WC gives a Br_Se center (site 3 of 4) in ordered PtSe1.6Te0.4 (P-3m1) (sublattice concentration 1/24) a density of states within about 0.4 eV of the Fermi level of 0.316 states/eV per atom. r2SCAN+SOC predicts that a V_N^0 center (next to 4 Hf, 1 Ti and 1 Zr) in Hf3Zr3Ti2N8 (Cm) (supercell size: 48 atoms) has a density of states within about 0.4 eV of the Fermi level of 0.374 states/eV per atom. GFN1-xTB (tight binding) gives SnSi6C4Ge3 (Cm) a density of states within about 0.4 eV of the Fermi level of 0.119 states/eV per atom. TM gives a v_Te^0 center (next to 2 V and 1 Zr) in a sheet of Zr2VTe6 (supercell size: 27 atoms) a density of states within about 0.4 eV of the Fermi level of 0.472 states/eV per atom, a spin polarisation near the Fermi level of 32.82 % and a largest spin moment on one atom of 1.656 μB. DFT-r2SCAN gives a V_Bi^0 center in Bi3Se3O (P6_3/m) (supercell size: 28 atoms) (remark: doubtful) a density of states within about 0.4 eV of the Fermi level of 0.168 states/eV per atom. TM gives a Lu_Sc center in Sc2RuNi (Fm-3m) (sublattice concentration 1/16) a density of states within about 0.4 eV of the Fermi level of 0.452 states/eV per atom. vdW-DF-C09 gives Y3WHf3N8 (R-3m) a density of states within about 0.4 eV of the Fermi level of 0.300 states/eV per atom. r2SCAN+rVV10 gives an Au_Pt center in MnPt2Sn4 (R-3m) (sublattice concentration 1/8) a density of states within about 0.4 eV of the Fermi level of 0.333 states/eV per atom, a spin polarisation near the Fermi level of 2.51 %, a net spin moment of the cell of 15.53 μB and a largest spin moment on one atom of 4.028 μB. DFT-r2SCAN gives ZnCo5Al3Si6 (P31m) (distant pair) a density of states within about 0.4 eV of the Fermi level of 0.201 states/eV per atom. DFT-HSE06 predicts that a V_Ta^0 center in Zr3Ta2Ge3 (P6_3/mcm) (supercell size: 32 atoms) has a density of states within about 0.4 eV of the Fermi level of 0.407 states/eV per atom. rev-vdW-DF2 gives Ta substituting for Pt in B20 PtAl (P213) (1 in 32) a density of states within about 0.4 eV of the Fermi level of 0.235 states/eV per atom. DFT-HSE06 predicts that a neutral Si vacancy (site 1 of 6) in VMoPt4Si6 (Pm) (24-atom cell) has a density of states within about 0.4 eV of the Fermi level of 0.257 states/eV per atom. BEEF-vdW predicts that Ca substituting for Cu in SrCu2O3 (Cmmm) (1 in 12) has a density of states within about 0.4 eV of the Fermi level of 0.312 states/eV per atom. DFT-r2SCAN predicts that Co3Cu4 (R-3m) has a density of states within about 0.4 eV of the Fermi level of 0.561 states/eV per atom, a spin polarisation near the Fermi level of -51.01 % and a largest spin moment on one atom of 1.943 μB. DFT-r2SCAN gives a V_Cu^0 center (site 2 of 2) in SrCu (Pnma) (supercell size: 32 atoms) a density of states within about 0.4 eV of the Fermi level of 0.555 states/eV per atom. DFT-PBEsol predicts that a neutral Zn-on-Si antisite in CaZn2AlSi (I-4m2) (25-atom cell) has a density of states within about 0.4 eV of the Fermi level of 0.264 states/eV per atom. SOGGA gives In substituting for Sn in Ni6SnSe2 (Cm) (1 in 4) a density of states within about 0.4 eV of the Fermi level of 0.736 states/eV per atom. DFT-PBEsol gives Ba4ScNb3O12 (Im-3m) a density of states within about 0.4 eV of the Fermi level of 0.237 states/eV per atom. vdW-DF3-opt1 predicts that a neutral Sc-on-Hf antisite in Sc3HfSn2C2 (P3m1) (32-atom cell) has a density of states within about 0.4 eV of the Fermi level of 0.353 states/eV per atom. DFT-PBEsol gives a P_S center in a sheet of niobium disulfide (sublattice concentration 1/24) a density of states within about 0.4 eV of the Fermi level of 0.495 states/eV per atom. DFT-HSE06 gives Ba2CoAgN (P4/mmm) a density of states within about 0.4 eV of the Fermi level of 0.408 states/eV per atom. DFT-HSE06 gives a Pd_Sb^0 center in PdPtSb2 (P-3m1) (supercell size: 36 atoms) a density of states within about 0.4 eV of the Fermi level of 0.393 states/eV per atom. AM05 gives substitutional vanadium on the Ta site in TaAu4 (C2/m) (sublattice concentration 1/6) a density of states within about 0.4 eV of the Fermi level of 0.653 states/eV per atom, a spin polarisation near the Fermi level of 17.31 %, a net spin moment of the cell of 3.193 μB and a largest spin moment on one atom of 2.492 μB. DFT-HSE06 predicts that a C_N center in Zr3SnN (Cmcm) (sublattice concentration 1/6) has a density of states within about 0.4 eV of the Fermi level of 0.379 states/eV per atom. DFT (LDA) predicts that a Hg_In center (site 1 of 7) in Ti5In11 (P4mm) (sublattice concentration 1/22) has a density of states within about 0.4 eV of the Fermi level of 0.610 states/eV per atom. DFT (LDA) predicts that Na2MoWIn4F12 (I4/mmm) has a density of states within about 0.4 eV of the Fermi level of 0.145 states/eV per atom, a spin polarisation near the Fermi level of -59.95 % and a largest spin moment on one atom of 2.269 μB. DFT-r2SCAN predicts that Co2PdNi6 (C2/m) has a density of states within about 0.4 eV of the Fermi level of 1.034 states/eV per atom, a spin polarisation near the Fermi level of -72.99 % and a largest spin moment on one atom of 2.032 μB. r2SCAN+SOC predicts that a Sn_Si center (site 1 of 2) in Nb3WSi2C6 (P3m1) (sublattice concentration 1/6) has a density of states within about 0.4 eV of the Fermi level of 0.388 states/eV per atom. optB88-vdW predicts that A15 Mo3Pt (Pm-3n) has a density of states within about 0.4 eV of the Fermi level of 0.995 states/eV per atom. r2SCAN+D3(BJ)-ATM predicts that Zr3TaSe8 (C2/m) has a density of states within about 0.4 eV of the Fermi level of 0.308 states/eV per atom. DFT-HSE06 gives a C_i^0 center in ZrCd3 (Pm-3m) (supercell size: 32 atoms) a density of states within about 0.4 eV of the Fermi level of 0.535 states/eV per atom. DFT-HSE06 gives a V_Ag^0 center in ordered Mg2.5Zn0.5Ag (Pbam) (supercell size: 32 atoms) a density of states within about 0.4 eV of the Fermi level of 0.257 states/eV per atom.